Crystal; Case; Functional; Remark; Ec − ε(-/+) [eV]
F occupying the oxygen site in underdense a-InGaZnO4 (ρ = 5.53 g cm⁻³); O site originally coordinated by two Zn at 1.84 and 1.87 Å and one In at 2.11 Å; DD-PBE0; "a learned potential made the glass; not checked against measurements; one site in one model; may include the glass's own relaxation; the ion has left its site, so it's more like an interstitial near a neutral vacancy; includes a lasting rearrangement of the glass"; -0.15